DFT results

With r2SCAN meta-GGA, we obtain for Sc2IrGa2 in P4/mbm a mean imaginary dielectric constant ε₂ due to interband transitions at wavelengths of 800 to 2500 nm of 27.
Calculations on trigonal Sn₂₃Co₆Ho₇ in No. 164 with r2SCAN meta-GGA yield a mean imaginary dielectric constant ε₂ due to interband transitions at wavelengths of 800 to 2500 nm of 43.
Calculations on orthorhombic Sc₂SbS in No. 62 with r2SCAN meta-GGA yield a mean imaginary dielectric constant ε₂ due to interband transitions at wavelengths of 800 to 2500 nm of 16.
With r2SCAN meta-GGA, we obtain for monoclinic Au₁₁PtLa in No. 12 a mean imaginary dielectric constant ε₂ due to interband transitions at wavelengths of 800 to 2500 nm of 43.
With r2SCAN meta-GGA, we obtain for orthorhombic Cu₄Y₃Ge₂Si₂ in No. 71 a mean imaginary dielectric constant ε₂ due to interband transitions at wavelengths of 800 to 2500 nm of 19.
Calculations on orthorhombic CuNbSi in No. 62 with r2SCAN meta-GGA yield a mean imaginary dielectric constant ε₂ due to interband transitions at wavelengths of 800 to 2500 nm of 38.
With r2SCAN meta-GGA, we obtain for orthorhombic GaTi₃O in No. 63 a mean imaginary dielectric constant ε₂ due to interband transitions at wavelengths of 800 to 2500 nm of 33.
Calculations on tetragonal Zn₂ScY in No. 123 with r2SCAN meta-GGA yield a mean imaginary dielectric constant ε₂ due to interband transitions at wavelengths of 800 to 2500 nm of 15.